Compound, Symmetry, Case, Functional, Remark, Result
"clean strained-Si (001) surface (2×1, +3.0% in-plane strain)", -, "reaction Ge (adatom) + Si (top layer) → Ge (top layer) + Si (adatom) (an adatom's exchange into the top layer), 2.51 nm² cell", HSE06-D3(BJ)//r²SCAN+rVV10, not checked against measurements; a bare dimer is flat rather than buckled in some state; on this stretched face a flat dimer may be lower, Ea from the start of the path 1.46 eV; activation energy for the back reaction 0.69 eV; energetic span of the reaction path (largest rise from any state to a later one) 1.46 eV
CrB-type YSi, -, axes c < a < b, r²SCAN + Boltzmann transport with electron-phonon scattering, this method missed its lab check, "electrical resistivity due to phonon scattering at 295 K, current along a 71.5 μΩ-cm; electron-phonon resistivity at 295 K along [010] 37.1 μΩ-cm; electrical resistivity due to phonon scattering at 295 K, current along c 11.7 μΩ-cm; electron-phonon resistivity ρe-ph at 295 K (inverse of the orientationally averaged conductivity) 23.8 μΩ-cm; carrier mean free path of the electrons at 295 K, as the ρλ product over the electron-phonon resistivity 8.06 nm"
"dissociative electron ionisation of isolated V(NH2) (products: V⁺, NH2, 2 e⁻)", -, -, r²SCAN-D4//ωB97X-D3(BJ), not checked against measurements, thermochemical reaction threshold ΔE(0 K) 10.33 eV
Mo(110) with half a monolayer of O adsorbed at three-fold hollows in a (2×1) pattern, -, "surface Mo atom (bonded to O and 10 Mo, and to S of the adsorbate; 1.0 Å below the adsorbate-free surface's top heavy atom) beside intact adsorbed BuSH, coverage 0.89 per nm²", r²SCAN+rVV10, "at best metastable, as a reacted form is lower", d(Mo–O) 2.11 Å; min. Mo-Mo bond distance 2.60 Å; max. Mo-Mo bond distance 3.25 Å; length of the Mo-S bond to the adsorbed species 2.59 Å
the gas-phase dissociation RhCp(PF3)⁻ → Rh(PF3) + Cp⁻, -, -, ωB97M-V//ωB97X-D3(BJ), not checked against measurements, D(0 K) 2.76 eV
the gas-phase ion-pair formation e⁻ + TiClBr2 → TiClBr⁺ + Br⁻ + e⁻, -, -, CCSD(T)//ωB97X-D3(BJ), not checked against measurements, thermochemical reaction threshold ΔE(0 K) 8.63 eV
fluorine-passivated α-Al2O3(0001) with 15.3 fluorine atoms per nm², -, "ligand transfer F* + SiCl4 → Cl* + SiFCl3, which hands Cl to a top Al atom (originally bonded to 3 O and 3 F; already with 1 Cl in place of as many F), 1.37 nm² cell", transition-state theory on r²SCAN+rVV10, this method missed its lab check on barriers; a higher saddle may lie on the way; a surface atom is also pulled from its site, "log10 of the rate of passing over the activation barrier in s⁻¹ per available site, gas reactant at 1 Torr, 150 °C -28.5; log10 of the rate of passing over the activation barrier in s⁻¹ per available site, gas reactant at 1 Torr, 250 °C -22.6; log10 of the rate of passing over the activation barrier in s⁻¹ per available site, gas reactant at 1 Torr, 350 °C -18.5; log10 of the rate constant (s⁻¹) from the adsorbed state at 150 °C -20.8; log10 of the rate constant (s⁻¹) from the adsorbed state at 250 °C -14.3; log10 of the rate constant (s⁻¹) from the adsorbed state at 350 °C -9.9"
LiTaO3, "R3c, #161", "LiNbO3-type structure, in shear on (0001) along [2-1-10], other stresses relaxed", r2SCAN meta-GGA, -, strain energy at 15.8% shear strain 63.6 meV per atom; strain energy at 17.5% shear strain 73.3 meV per atom
amorphous SiO2 surface bearing 4.1 OH groups per nm², -, "reaction O-H* + SiH2(NEt2)2 → O-SiH2(NEt2)* + HNEt2 (SiH2(NEt2)2 = bis(diethylamino)silane) at a full inhibitor layer of (dimethylamino)trimethylsilane (bound by SiMe3(NMe2) + H* → SiC3H9* + C2H7N; 2.8 per nm²), less one molecule per cell,, 1.45 nm² cell, gas at 10 Pa", transition-state theory on ωB97M-V//r²SCAN+rVV10, not checked against measurements; one patch of a glass that a learned potential made; the slab has a lower form; with estimated vibrations, "base-10 logarithm of the per-site net rate in s⁻¹ at 150 °C, assuming no competing reactions -2.0; base-10 logarithm of the per-site net rate in s⁻¹ at 250 °C, assuming no competing reactions -2.3; base-10 logarithm of the per-site net rate in s⁻¹ at 350 °C, assuming no competing reactions -2.5"
reaction BClI2(g) + e⁻ → BI2⁺(g) + Cl(g) + 2e⁻, -, -, r²SCAN-D4//ωB97X-D3(BJ), not checked against measurements, thermochemical reaction threshold ΔE(0 K) 11.71 eV
bulk GaN (P63mc) in which magnesium occupies 2.78% of the gallium positions (impurity density 1.2×10²¹ cm⁻³), -, "periodic array of neutral dopants, at the undoped r2SCAN lattice, no spin-orbit coupling", HSE06 on r²SCAN geometries, this method missed its lab check, optical effective mass along c of the undoped host in the rigid-band approximation at the same hole concentration 1.34 m₀; m*_opt ⊥ c (rigid-band model of the undoped host at the same hole density) 1.37 m₀
hydrolytic cleavage of the tin–oxygen bond of the SnO2 model compound Sn(OH)3-OSn(OH)3 by H2O in an aqueous medium, -, "no further explicit waters, etchant at 1 mol/L, hydrolysis", PBE0-D3(BJ)/SMD//B3LYP-D4, "this method missed its lab check; the change with temperature is unreliable; the metal has fewer neighbors than in many solids, so may react far more easily than its film; the metal may hold too few waters; ωB97M-V's barriers on metals are below measured ones; forms with a further bridge, which can be much lower, were left out", log10 of the per-bond transition state theory rate in s⁻¹ at 80 °C in pure H2O 7.8; log10 of the per-bond transition state theory rate in s⁻¹ at 160 °C in pure H2O 8.4
baddeleyite-type HfO2, -, "Hf-site Hg (Hg_Hf), net spin 1 μB at charge +1 and 0 μB at charge 0", DD-r²SCAN, such values missed their lab check, "spectral width of the emission at T = 0 K (e⁻ capture, initial q = +1) 0.46 eV"
tetragonal HfO2 (P42/nmc) in which aluminum takes 6.25% of the metal sites by successively filling neighboring metal planes normal to the polar phase's c axis and is compensated by vacancies at 1.56% of the oxygen positions, -, "stress-free, Hf30Al2O63 cell", HSE06 hybrid DFT, "not checked against measurements; the tetragonal cell is distorted, and is tetragonal only on average", ⟨ε∞⟩ 4.33
amorphous Si3N4 with 4.3 NH2 and 4.3 NH per nm², -, "reaction [C4H11N]* + HfCl4 → [C4H11N]·HfCl4 at a full inhibitor layer of butylamine (bound by BuNH2 → C4H11N*; 1.7 per nm²), less one molecule per cell,, 1.16 nm² cell, gas at 10 Pa", transition-state theory on HSE06-D3(BJ)//r²SCAN+rVV10, not checked against measurements; its edge-sharing tetrahedra may be unusually reactive; one patch of a glass that a learned potential made; the reference layer relaxed to a lower form; the slab has a lower form; with estimated vibrations, log10(k/s⁻¹) from the adsorbed state at 250 °C -10.1
the gas-phase dissociative ionization e⁻ + Ti(vinyl)(OMe)3 → Ti(vinyl)(OMe)2⁺ (rearranged) + OCH3 + 2 e⁻, -, -, r²SCAN-D4//ωB97X-D3(BJ), not checked against measurements, thermochemical reaction threshold ΔE(0 K) 10.43 eV
InGaZnO4 quenched into the amorphous state at 270 K ps⁻¹, -, "O atom (bonded to 1 In, 1 Ga and 2 Zn; 3.94 Å from the defect) at interstitial H (charge -1; as a hydroxyl; nearest metals Zn at 2.6 Å, In at 2.7 Å, In at 2.7 Å, In at 2.7 Å and In at 2.9 Å)", r2SCAN meta-GGA, "such values missed their lab check; a learned potential made the glass; it may ionize in a larger cell; metals trap two of the electrons, and in HSE06 such forms are almost never as stable as charge +1", NQCC C_Q for ¹⁷O -2.66 MHz; η (EFG) 0.69
a Si dangling bond (backed by three Si) near the interface of HfSiO4 on Si(001), -, "0.7 Å into the Si from interface 1, the upper (001) face of Si against HfSiO4", HISS, one site in one model; the same calculation in HSE06 failed its lab check, "effective electron correlation energy, U_eff, of the defect in charge state 0 1.05 eV"
CsCl-type LiAg, Pm-3m, r2SCAN structure, HSE06 + Boltzmann transport with a constant mean free path, not checked against measurements, "[ρ(B) − ρ(0)]/ρ(0) (orbital, B ⊥ J, mean of three axes, Bλ = 100 T nm) 0.75 %; [ρ(B) − ρ(0)]/ρ(0) (orbital, B ⊥ J, mean of three axes, Bλ = 1000 T nm) 25 %; orbital LMR at B × MFP = 100 T nm (mean of three axes) 0.085 %; orbital LMR at B × MFP = 1000 T nm (mean of three axes) 1.2 %"
the gas-phase reaction Al(N(CH3)2)(CH3)2 → Al(N(CH3)2)(CH3) + CH3, -, -, a collision-limit estimate on ωB97M-V//PBE0-D3(BJ) with Lindemann falloff, not checked against measurements, log10 of the upper limit to the rate constant in s⁻¹ at 300 °C in 100 Pa of N2 -14.8
an antiparallel bilayer of GaSe midway between AbbA BaaB and AbbA CbbC stacking, -, "sites lettered from the bottom, anions in capitals", r²SCAN+rVV10, not checked against measurements, energy relative to AbbA BaaB stacking 14.41 meV per unit cell; distance from the top atomic plane of the lower layer to the bottom atomic plane of the upper layer 3.429 Å
P21/c monoclinic HfO2 with cation-site Sc (12.5%) and anion-site F (6.25%), -, "stress-free, one quasi-random Hf28Sc4O60F4 cell", r2SCAN meta-GGA, not checked against measurements, ΔE vs. Pca2_1 -60.1 meV per formula unit
the reaction CH3CNCH3* → CH3CNCH2* + H* on Al/Rh-terminated RhAl(110), -, -, RPBE//rev-vdW-DF2, -, activation barrier relative to the adsorbed reactant 1.53 eV
"Pd at the Cu/β-Si3N4 coincidence phase boundary, (111) plane of Cu against (0001) plane of β-Si3N4", -, "one solute atom per 0.50 nm², matched at 9:1 surface cells, rotated by 0°, Si3N4 strained by -0.3% and -0.3%", RPBE, "the same calculation in r2SCAN missed its lab check; an idealized interface, with no sites tried inside the Si3N4; the conductor would break within itself first; the fracture surfaces are metastable; includes a transfer of charge that parted faces wouldn't have", "Rice-Wang embrittlement energy per solute atom, signed negative for embrittlers and positive for cohesion enhancers, solute ending up on the Si3N4 fracture surface 0.76 eV"
"In-Ga-Zn oxide (amorphous, 2:1:1 metal atomic ratio)", -, "Ga atom (bonded to 4 O; 3.54 Å from the defect) at an O vacancy (charge +2; the missing O was bonded to 2 In and 2 Zn; nearest metals Zn at 1.8 Å, Zn at 2.1 Å, In at 2.3 Å, In at 2.7 Å and Ga at 3.3 Å)", r2SCAN meta-GGA, "not checked against measurements; a learned potential made the glass; includes a lasting rearrangement of the glass; without the cell's charged background, about 0.2 eV higher per unit of positive charge; with the core hole its sign may differ", "ΔEB(Ga 1s, initial state) with respect to the pristine-film Ga average 0.01 eV; initial-state Ga 1s core-level binding energy shift relative to the same atom in the defect-free structure -0.10 eV"
gaseous AsH(CF3), -, name: hydrido(trifluoromethyl)arsenic, ωB97X-D3(BJ), -, interatomic distance d(As-H) 1.519 Å; interatomic distance d(As-C) 2.001 Å; θ(C–As–H) 91 degrees
Si(110) surface with its remaining dangling bonds terminated by H, -, "reaction SiH4(g) → SiH3* + H* (dissociative adsorption) at two bonded surface atoms (bare Si and bare Si), 1.25 nm² cell", r²SCAN+rVV10, not checked against measurements, "adsorption energy before reaction (negative if bound) -0.36 eV; energy of reaction, from isolated reactants to product -2.36 eV"
the reaction Co(CH3NC(CH3)NCH2)* → Co* + CH3NC(CH3)NCH2* on Co/Si-terminated CoSi(100) precovered with 6.8 SiCl per nm², -, 1.17 nm² cell, harmonic transition-state theory on r²SCAN+rVV10//rev-vdW-DF2, "the same calculation in rev-vdW-DF2 missed its lab check on clean surfaces' barriers; the layer rearranges into a higher form than its reference, and a lower one may exist; an adsorbed state may be short-lived; the layer has a lower arrangement that the search missed; the saddle has no imaginary mode on a rigid slab; the energy of spin polarization is rev-vdW-DF2's; the layer rearranges into a lower form than its reference; the slab's lower magnetic state isn't used", "log10 of the reverse rate constant in s⁻¹ at 300 °C, per site at unit coverages 7.4"
cubic Y2O3, "Ia-3, #206", "Y-site Ce (Ce_Y), on the 8a site with 6 O neighbours at a mean 2.28 Å", DD-RSH-CAM, -, "closest cerium–oxygen distance, charge state +1 2.24 Å; off-centre displacement of the Ce atom at charge +1 0.00 Å; closest cerium–oxygen distance, charge state 0 2.37 Å; off-centre displacement of the Ce atom at charge 0 0.00 Å; closest cerium–oxygen distance, charge state -1 2.37 Å; off-centre displacement of the Ce atom at charge -1 0.14 Å"
Sc3PbC, "Pm-3m, #221", r2SCAN structure, LAK, -, vF (Fermi-surface average) 3.57 ×10⁵ m/s
4H-SiC, P63mc, "Au on C's site, on the 2b site with 4 Si neighbours at a mean 1.88 Å", r²SCAN with HSE06 band edges, -, "E_ZPL (hole capture, initial charge +1) 1.72 eV; relaxation energy for hole capture in charge state +1 0.27 eV; mean phonon energy ħω for hole capture at q = +1 78 meV; Huang–Rhys factor (lower bound) for hole capture in the +1 charge state 3.5; ΔEb (classical, nonradiative hole capture, q = +1) 1.93 eV; 300 K emission peak width (FWHM) for capture of a VBM hole by the +1 charge state 0.36 eV"
H–Ge(100)(2×1) with one Ge–H bond per dimer atom, -, "band of the Ge-H stretch of GeH bonded to three Ge (2 modes per cell) at the reacting site before the step Ge-H* + HfCl4 → Ge-HfCl3* + HCl, 1.3 nm² cell", DFT (PBEsol), -, average length of the stretching bonds 1.549 Å